Calculated properties

At the r2SCAN with semicore states level, a Zn atom (bonded to 4 O at 1.96 to 2.10 Å) in amorphous InGaZnO₄ with a low mass density of 5.53 g cm⁻³ (undefected host, quenched structure no. 2) (remark: such values missed their lab check; a learned potential made the glass) shows a ⁶⁷Zn NMR quadrupolar coupling parameter C_Q of -21.6 MHz.